Computed values

r2SCAN gives Si at the W(001)/TiN(001) coincidence interface (one solute atom per 0.80 nm², matched at 8:9 surface cells, rotated by 45°, TiN strained by -0.2% and -0.2%) (remark: not checked against measurements; an idealized interface, with no sites tried inside the TiN) an E_seg^FS, solute from a bulk substitutional site in W to the W fracture surface (negative = binding) of -2.89 eV.

r2SCAN gives F at the Σ5 (310)[001] symmetric tilt grain boundary in bcc W (one solute atom per 0.79 nm²) (remark: not checked against measurements) a segregation energy to the free surface, referenced to a substitutional solute in bulk W, most favourable site on either fracture surface (negative favours segregation) of -7.17 eV.